reaction Ir(Me-amd)(CO)2* → Ir(Me-amd)(CO)* + CO* on Ir(111) precovered with 5.6 CO per nm², 1.61 nm² cell, Me-amd: N,N'-dimethylacetamidinate
functional: rev-vdW-DF2
remark: the barrier may be too high, as the path starts above the reactants' lowest state
Ir-C distance in the transition state (breaking bond): 2.28 Å
magnitude of the transition state's imaginary frequency (rigid slab): 74 cm-1
net Bader charge on the adsorbate in the transition state: 0.02 e
zero-point correction to the forward barrier: -0.04 eV